formula  system  method  remark  result
amorphous InGaZnO4 of low density (4.75 g/cm³)  O atom (neighbours Ga at 1.85 Å (which has 4 O), In at 2.11 Å (5 O), In at 2.12 Å (6 O)), defect-free, quenched sample 8, 1 eV broadening, energy scale calibrated to ZnO's measured peak  LAK with a full core hole on r2SCAN geometries  such values missed their lab check; a learned potential made the glass  oxygen K-edge photoabsorption onset (defined by σ reaching 0.25 Mb) 531.70 eV; O K-edge XAS centroid (528–548 eV) 538.47 eV; position of the 1st of 3 absorption peaks at the O K edge 533.6 eV; photon energy of O K-edge absorption peak 2 of 3 535.9 eV; position of the 3rd of 3 oxygen K-edge X-ray absorption peaks 542.0 eV
amorphous GaZnO_x (Ga/Zn = 5/1)  O atom (neighbours Ga at 1.81 Å (which has 4 O), Ga at 1.82 Å (4 O), Zn at 2.07 Å (4 O); 3.41 Å from the defect) at an O vacancy (charge 0; the missing O was bonded to 2 Ga and 1 Zn; nearest metals Ga at 1.2 Å, Ga at 1.6 Å, Zn at 2.5 Å, Ga at 3.1 Å and Ga at 3.3 Å), 1 eV broadening, energies calibrated against the measured ZnO peak  r2SCAN with a full core hole  such values missed their lab check; a learned potential made the glass  oxygen K-edge photoabsorption onset (defined by σ reaching 0.25 Mb) 532.47 eV; O K-edge XAS centroid (528–548 eV) 538.62 eV; X-ray energy at which the O K-edge absorption has its only peak 534.8 eV